r²SCAN predicts that AgZnPO4 (silver zinc phosphate) (P21/c) (at T = 300 K) has an a-axis phonon thermal conductivity κph of 0.86 W m⁻¹ K⁻¹ and a lattice contribution to the b-axis thermal conductivity of 1.0 W m⁻¹ K⁻¹.
r²SCAN predicts that BaCaMg2Rh (P4/mmm) has an asymmetry parameter of the electric field gradient at Rh of 0.10.
r²SCAN predicts that FeRuIrGe (F-43m) has a bulk modulus K of 244 GPa.
r²SCAN predicts that TiNi6Al (P4/mmm) has a spin stiffness D of 633 meV Å² and an Aex of 1.6 pJ/m.
r²SCAN predicts that Bi5In2O12 (C2/m) has a bulk modulus K of 116 GPa.
r2SCAN + SOC gives Fe6RhIr (P4/mmm) a magnetic anisotropy energy density of -1.17 MJ/m³ and a magnetic anisotropy ΔE of -0.12 meV per magnetic atom.
r²SCAN predicts that Ni2IrB (Cmcm) has a magnitude of CQ(Ir) of 153 MHz and a highest NQR transition frequency for Ir of 76.9 MHz.
r²SCAN gives Sr3IrAg (C2/m) a Bader partial charge averaged over Sr sites of 1.09 e, a Bader partial charge averaged over Ir sites of -1.63 e and a Bader partial charge averaged over Ag sites of -1.65 e.
r²SCAN gives laffittite (AgHgAsS3) a vibrational Helmholtz energy A_vib at 200 K of -3 meV per atom.
r2SCAN + SOC gives ScMnRuAl (F-43m) a Mn orbital moment for magnetization along [1 −1 1] of 0.021 μB, a Ru orbital moment for magnetization along [1 −1 1] of -0.003 μB, a Mn orbital moment for magnetization along [110] of 0.021 μB and a Ru orbital moment for magnetization along [110] of 0.001 μB.
HSE predicts that Rb6AlS4 (P63mc) has a calculated lowest direct bandgap of 1.07 eV.
r2SCAN+U+rVV10 predicts that Ag3MnBr2Cl6 (P-1) has a 3p orbital population per Cl atom (occupied states) of 5.5 and a centroid of the occupied Cl 3p PDOS (EF = 0) of -2.87 eV.
r²SCAN gives Y10Ga3As3 (P-62m) a number of interstitial electrons per formula unit of 0.61.
r2SCAN with HSE06 band edges predicts that Ta(Ti) in anatase titanium dioxide (I41/amd) (Δμ at the growth limit of lowest defect ΔHf) (remark: further charges may be stable) has an E_form at the VBM (q = 0) of 0.15 eV.
r²SCAN predicts that Li3OsO4 (P2/c) has a Neel temperature of 41 K, a MFA critical temperature Tc of 104 K, a θCW of -183 K, a bandwidth of the spin-wave dispersion of 19 meV, a maximum magnon velocity of 6.3 km/s and a lowest spin-wave speed c_min of 4.5 km/s.
r2SCAN + SOC gives electrons as charge carriers in Sr2Ca2Bi2Se (I4/mmm) (remark: The undoped crystal's own electrons and holes change the coefficient by 10 μV/K or more up to 10¹⁸ per cm³ at 900 K, and the second set's often at heavier doping and lower temperature too. Those values hang on the gap, and on giving electrons and holes the same relaxation time. r2SCAN usually makes a gap too narrow. HSE06 gives these bands a gap of 0.48 eV) a (PF/τ)_max (600 K, abs(S) ≥ 100 μV/K) of 15 ×10¹⁰ W/(m K² s).
r²SCAN predicts that Tm2Au2In (P4/mbm) has an energy of the lowest-lying plasmon of 11.84 eV.
r2SCAN + SOC predicts that BaCaTe4 (P4/nbm) (remark: The undoped crystal's own electrons and holes change the coefficient by 10 μV/K or more up to 10¹⁹ per cm³ at 600 K and up to 10¹⁹ at 900 K, and the second set's often at heavier doping and lower temperature too. Those values, of which some even have their sign reversed, hang on the gap, and on giving electrons and holes the same relaxation time. r2SCAN usually makes a gap too narrow. HSE06 gives these bands a gap of 0.80 eV) has a S_undoped(300 K) of 23 μV/K.
r2SCAN with HSE06 band edges predicts that Nb(Ti) in Ag2TiF6 (silver hexafluorotitanate) (P42/mnm) (Δμ at the growth limit of lowest defect ΔHf) (remark: further charges may be stable) has a defect formation energy E^f for a mid-gap Fermi level of 1.04 eV.
r²SCAN predicts that SrFeRhO6 (P312) has a Neel temperature of 143 K, a MFA critical temperature Tc of 327 K, a θCW of -413 K, a bandwidth of the spin-wave dispersion of 73 meV and a maximum magnon velocity of 12 km/s.
r²SCAN predicts that the Mössbauer signal from 193Ir nuclei in Ni5Ir (Cm) has a quadrupolar splitting for Ir of -1.14 mm/s, an EFG tensor eigenvalue Vzz for Ir of -7.42 ×10²¹ V/m² and an asymmetry parameter of the electric field gradient at Ir of 0.06.
r2SCAN + SOC predicts that BaLaGaS4 (P21/m) has an intrinsic carrier density at 900 K of 3.1e+14 cm^-3.
r²SCAN predicts that the Mössbauer signal from 197Au nuclei in Y5AuAl4 (P4/mmm) has a quadrupolar splitting for Au of -0.34 mm/s, an EFG tensor eigenvalue Vzz for Au of -3.24 ×10²¹ V/m² and an asymmetry parameter of the electric field gradient at Au of 0.00.
Experiment gives Cu2CdSnSe4 (I-42m) a band gap of 0.9 eV. G0W0@HSE06 predicts that stannite-type copper cadmium tin selenide (at the HSE06 geometry) has a calculated lowest direct bandgap of 0.93 eV.
HSE06 + SOC gives LaAs2P3 (P21/m) a S_undoped(300 K) of -3 μV/K and a S_undoped(900 K) of -4 μV/K.
r²SCAN predicts that LaIrAl (Pnma) has a magnitude of CQ(Ir) of 587 MHz and a highest NQR transition frequency for Ir of 306 MHz.
r2SCAN+rVV10 with HSE06 band edges gives Te(Sb) in Ba4TiSb4 (P42/nmc) (remark: further charges may be stable) a number of unpaired electrons (q = -1) of 2.
r²SCAN predicts that the 197Au Mössbauer spectrum of Sr2AuZn4Si3 (P-4m2) has a quadrupolar splitting for Au of -1.02 mm/s, an EFG tensor eigenvalue Vzz for Au of -9.66 ×10²¹ V/m² and an asymmetry parameter of the electric field gradient at Au of 0.00.
r²SCAN predicts that CaAu2Zn10 (Fmmm) has an EFG tensor eigenvalue Vzz for Au of -13.9 ×10²¹ V/m² and an asymmetry parameter of the electric field gradient at Au of 0.13.
HSE06 + SOC predicts that electrons as charge carriers in sulvanite-type copper vanadium telluride has a (PF/τ)_max (300 K, abs(S) ≥ 100 μV/K) of 16 ×10¹⁰ W/(m K² s).
r2SCAN + SOC predicts that Nb2Fe3Ga (P63/mmc) has a magnetic anisotropy energy density of 0.97 MJ/m³ and a magnetic anisotropy ΔE of 0.17 meV per magnetic atom.
r2SCAN with HSE06 band edges predicts that v(O) in BaNb2O6 (barium metaniobate) (Pbam) (4g site at (0.09, 0.35, 0), under growth conditions most favorable to the defect) (remark: further charges may be stable) has a defect formation energy E^f for a mid-gap Fermi level of -1.46 eV.